Simulation summary

Crystal; System; Functional; Shortest Al-Ni distance [Å]; Shortest Al-Al distance [Å]; Bader charge of the Al solute [e]; Expansion normal to the boundary, relative to the clean one [Å]
Al substituting for Ni at the Σ3 (111)[1-10] symmetric tilt grain boundary in CsCl-type NiAl; 7.04 solute atoms per nm²; r²SCAN; 2.37; 2.69; 1.70; 0.54